First-principles data

optB88-vdW predicts that the (110) surface of tetragonal WSi2 (I4/mmm) (6.8 Å film) has a D(E) averaged from about 0.2 eV below to about 0.2 eV above EF of 0.693 states/eV per atom.
DFT (PBEsol) predicts that a slab cut parallel to the (110) plane of ScTaGaAl (about 7 Å thick, orientation given in the ordered crystal's axes, with indium in place of the outermost aluminum) has a D(E) averaged from about 0.2 eV below to about 0.2 eV above EF of 0.893 states/eV per atom.
DFT (PBEsol) gives rock-salt InP(001) surface (8.2 Å thick film) a D(E) averaged from about 0.2 eV below to about 0.2 eV above EF of 0.567 states/eV per atom.
r2SCAN meta-GGA predicts that CaZrCo4Si4 (C2/m) has a D(E) averaged from about 0.2 eV below to about 0.2 eV above EF of 0.457 states/eV per atom.
DFT (PBEsol) gives Pd4Se(001) surface (P-42_1c, #114) (11.3 Å thick film) a D(E) averaged from about 0.2 eV below to about 0.2 eV above EF of 0.634 states/eV per atom.
DFT (PBEsol) gives ScNbGa2 (P4/mmm, #123) a D(E) averaged from about 0.2 eV below to about 0.2 eV above EF of 0.684 states/eV per atom and an average electron speed at the Fermi level of 2.967 10⁵ m/s.
DFT (PBEsol) predicts that CoNiCu(11-20) surface (P3m1, #156) (4.9 Å thick film) has a D(E) averaged from about 0.2 eV below to about 0.2 eV above EF of 1.129 states/eV per atom, a spin polarization around the Fermi energy of -70.20 % and a maximum spin magnetic moment on a single atom of 1.908 Bohr magnetons.
DFT-LDA gives MnBi(11-20) surface (P6_3/mmc, #194) (8.3 Å thick film) (remark: doubtful) a D(E) averaged from about 0.2 eV below to about 0.2 eV above EF of 0.658 states/eV per atom.
DFT (PBEsol) gives a slab cut parallel to the (10-10) plane of PdTe2 (approximately 10 Å thick) (remark: doubtful) a D(E) averaged from about 0.2 eV below to about 0.2 eV above EF of 0.293 states/eV per atom.
rev-vdW-DF2 predicts that NbZrS2Te2 (P2/m, #10) has a D(E) averaged from about 0.2 eV below to about 0.2 eV above EF of 0.533 states/eV per atom.
RPBE gives TiTaRu2(110) surface (P4/mmm, #123) (8.7 Å thick film) (remark: doubtful) a D(E) averaged from about 0.2 eV below to about 0.2 eV above EF of 0.713 states/eV per atom.
r2SCAN meta-GGA predicts that a (110) film of MoNi (about 11 Å thick ({100} on the underlying cubic axes)) has a D(E) averaged from about 0.2 eV below to about 0.2 eV above EF of 0.933 states/eV per atom.